DFT results

| Crystal | Symmetry | System | Functional | Remark | Defect formation energy [eV] |
|---|---|---|---|---|---|
| Ca2Y3S6 | C2/m | neutral Ca-on-Y antisite (site 1 of 2), 33-atom cell, from the pure elements | MACE-MPA-0 (machine-learned potential) | - | -0.2 |
| ordered InP₀.₂₅As₀.₂₅Sb₀.₅ | I4̄2m, tetragonal | neutral As(Sb), relative to the pure elements, supercell of 32 atoms | HSE | doubtful: it includes the strain energy of another functional's geometry | -0.3 |